Simulation summary

LaPdSbO6 [P-31c], (0001) surface, ending in half a plane of La over 3 O
functional: r2SCAN meta-GGA
filled surface-state level above Ev: 0.43 eV
mean in-plane tensile surface stress: -1.6 N/m